Calculations on OsTeSe (Pmn21) with DFT (PBE) yield a theoretical minimum direct band gap of 0.926 eV.